First-principles data

Within LDA, a two-dimensional crystal of monoclinic SnVSe4 (P2/m, #10) (1 layer) is found to have a D(E) averaged from about 0.2 eV below to about 0.2 eV above E_F of 0.502 states/eV per atom, a spin polarisation in the vicinity of the Fermi level of 54.04 % and a largest single-site spin moment (m_max) of 1.154 Bohr magnetons. A tellurium-for-antimony substitution in tetragonal ordered In0.5Al0.5Sb (P-4m2, #115) (1 in 16) was studied in PET-MAD-S 1.6+D3(BJ) (machine-learned potential), where its substitutional energy equals -0.34 eV. monoclinic MoWS3Se (Cm, #8) was studied in PBE+D3(BJ), where its heat of formation equals -0.89 eV/atom. The (100) face of orthorhombic Zn5S3SeTe (Imm2, #44) (7.9 Å film) was studied in HSE06, where its calculated smallest valence-to-conduction band gap at the same k-point equals 2.508 eV. Within r²SCAN, the (10-10) surface of GaSe (P63/mmc) (13.3 Å film) (remark: doubtful: it includes the strain energy of another functional's geometry) is found to have an E_surf of 0.40 J m-2. Within r2SCAN+D3(BJ), O1-CoO2 (P-3m1) is found to have a D(E) averaged from about 0.2 eV below to about 0.2 eV above E_F of 0.665 states/eV per atom, a ⟨v_F⟩ of 1.798 10⁵ m/s, a spin polarisation in the vicinity of the Fermi level of -94.43 % and a largest single-site spin moment (m_max) of 0.697 Bohr magnetons. Within PBEsol, the (11-20) face of rhombohedral Ga2In3P3As2 (R3m, #160) (8.2 Å film) is found to have a calculated band gap of 1.16 eV. A neutral zirconium-on-titanium antisite defect in monoclinic TiZr2HfSi4 (Pm, #6) (32-atom cell) was studied in r²SCAN, where its D(E) averaged from about 0.4 eV below to about 0.4 eV above E_F equals 0.298 states/eV per atom. Zn8Se2Te3S3 (Pm) was studied in PBE, where its ρ equals 4.970 g cm⁻³, its mean nearest-neighbour (NN) spacing equals 2.454 Å, its cell length a equals 7.079 Å, its unit cell dimension b equals 4.099 Å, its unit-cell parameter c equals 13.57 Å and its lattice angle β of the conventional cell equals 100.2 deg. The (010) surface of HfZrH4 (C2/m) (3.5 Å film) was studied in r²SCAN, where its vacuum work function equals 2.61 eV. The (11-20) surface of In2GaAs2Sb (P3m1) (8.6 Å film) was studied in PBEsol, where its mean nearest-neighbour (NN) spacing equals 2.575 Å, its film thickness t from the outermost nuclear positions equals 7.690 Å and its min. internuclear distance equals 2.441 Å. A neutral Mo vacancy in WMoN2 (P63/mmc) (32-atom cell, from the pure elements) was studied in MACE-MPA-0 (machine-learned potential), where its E_form equals 0.68 eV.